First-principles data

Be₅Ge₃Si₂N₁₀ (Pm); DFT (PBE); E_form -0.82 eV/atom
YbPtIn₂ (Cmcm); DFT (PBE); E_form -0.69 eV/atom
LaRh₂Zn₂ (I4/mmm); DFT (PBE); E_form -0.53 eV/atom
Fe (elemental iron) (Im-3m), without spin polarization; r2SCAN meta-GGA; E_form 1.06 eV/atom
3R beta-CuSCN (R3m); r2SCAN meta-GGA; E_form 0.14 eV/atom
Ni₅O₈ (C2/m); r2SCAN meta-GGA; E_form -1.02 eV/atom
Ba₂SiO₃S (R-3m); DFT (PBE); E_form -2.56 eV/atom
KMnF₄ (potassium tetrafluoromanganate(III)) (P2₁/c); DFT (PBE); E_form -2.64 eV/atom
Sr2BiTaO6 (P21/c); r2SCAN+rVV10; E_form -2.83 eV/atom
Cs2NaPbF6 (Fm-3m); r2SCAN meta-GGA; E_form -2.73 eV/atom
Ba₂LuBiO₆ (I4/m); r2SCAN meta-GGA; E_form -2.68 eV/atom
Ba₂CrF₆ (I4/mmm); r2SCAN+U; E_form -3.68 eV/atom
Ca₂MgN₂ (I4/mmm); DFT (PBE); E_form -0.64 eV/atom
olivine-type Mg₂SiS₄; r2SCANh; E_form -1.35 eV/atom
KMo₂As₂ (I4/mmm); r2SCAN meta-GGA; E_form -0.39 eV/atom
LiBaNdTe₃ (Cmcm); DFT (PBE); E_form -1.50 eV/atom
Yb₃Ag₄ (R-3); r2SCAN meta-GGA; E_form -0.30 eV/atom
MgCrO₂ (Pmna); r2SCAN+U; E_form -2.21 eV/atom
Na5CoO4F2 (P-1); r2SCAN meta-GGA; E_form -1.88 eV/atom
LaYAsTe (P2₁/m); DFT (PBE); E_form -1.58 eV/atom
Sr₂MnIrO₆ (Cmc2₁); r2SCAN meta-GGA; E_form -2.19 eV/atom
Rb₂PbCrBr₆ (P-1); r2SCAN+rVV10; E_form -1.43 eV/atom
CsAcBr₄ (P4/nbm); DFT (PBE); E_form -1.95 eV/atom
EuHgGeSe₄ (Ama2); r2SCAN+rVV10; E_form -0.89 eV/atom
Li₂Mg(CO₃)₂ (P-1); r2SCAN meta-GGA; E_form -2.10 eV/atom
RuRh₈ (Immm), without spin polarization; r2SCAN meta-GGA; E_form 0.00 eV/atom
Na₂CrF₄ (P2₁/c); r2SCAN+U+rVV10; E_form -2.87 eV/atom
Li₃AgS₂ (R-3c); DFT (PBE); E_form -0.95 eV/atom
Tl₂Cu₃O₂(SO₄)₂ (P-1); r2SCAN+rVV10; E_form -1.14 eV/atom
CsLi2TaS4 (I-42m); r2SCAN+rVV10; E_form -1.37 eV/atom
Cr₂O₃F (Cc); r2SCAN+U; E_form -2.36 eV/atom
Ba(OH)₂·3H₂O (Pm); r2SCAN meta-GGA; E_form -1.34 eV/atom [measured: Ba(OH)2(H2O)3 (Pnma): formation enthalpy -442 kcal/mol, or -1.369 eV/atom (298 K)]